Computed values

When CuCaSb (P63/mmc) (on the lattice of CaCuAs) is calculated with HISS (remark: without LO-TO splitting), the highest zone-center phonon is 282 cm⁻¹.
We ran HSE06 on MoTi3N2 (Imm2) and found that its calculated band gap is 0.00 eV.
We ran MACE-MPA-0 (machine-learned potential) on Ge2AlTaO6 (R-3m) and found that its lowest optical phonon at the zone centre (negative if imaginary) is -33.88 cm⁻¹.
We ran PBEsol on Pd6MgY (P4/mmm) (on the lattice of CaMgPd6) and found that its resistivity from phonons at 300 K (in the basal plane) is 16.42 μΩ cm, its resistivity from phonons at 300 K (along c) is 16.55 μΩ cm, its electron-phonon coupling constant λ is 0.307 and its electrons' mean free path at 300 K is 8.985 nm.
When InNbHfC (P-3m1) is calculated with rVV10, the density of states within about 0.2 eV of the Fermi level is 0.296 states/eV per atom.
We ran SevenNet-l3i5 (machine-learned potential) on AlGaPd2Cd4 (P-6m2) and found that its volume is 19.0 Å³ per atom.
When Mo4Re2TaTi (R-3m) is calculated with r²SCAN, the volume is 15.6 Å³ per atom.
We ran AM05 on GaZnTiIn (Pmmm) and found that its volume is 16.4 Å³ per atom.